Simulation summary

| compound | case | functional | remark | log10(r_net / s⁻¹) per site at 250 °C, competing reactions neglected | log10(r_net / s⁻¹) per site at 400 °C, competing reactions neglected | log10(r_net / s⁻¹) per site at 550 °C, competing reactions neglected |
|---|---|---|---|---|---|---|
| pristine NiAl(110) | reaction [C4H9S]* + MoO2Cl2 → Cl* + [C4H9S]MoO2Cl at a full inhibitor layer of butanethiol (bound by BuSH → C4H9S* + ½ H2; 6.5 per nm²), 0.92 nm² periodic slab, gas held at 10 Pa | transition-state theory on optB88-vdW//r2SCAN+rVV10 | not checked against measurements; a lower path may exist; an inhibitor lifts off the surface, over an unknown barrier; from a constrained structure, not a true saddle; includes a rearrangement of the surface; the top may be a constrained point on the way into the layer; with estimated vibrations | -10.3 | -8.3 | -7.0 |